First-principles data

With HSEsol, we obtain for the (100) facet of AlB2N3 (Imm2, orthorhombic) (8.2 Å thick layer) a theoretical energy band gap of 3.7 eV. Calculations on the (110) facet of zinc-blende GaN (F-43m, cubic) (6.4 Å thick layer) with PBEsol+D3 yield a theoretical energy band gap of 1.7 eV. Experiment gives bulk GaN (zincblende, F-43m) a band gap of 3.23 eV (298 K).